Task: estimate the r²SCAN result for Sc7Ir2S2 (Imm2).
Answer: average interband ε₂ between 800 and 2500 nm 34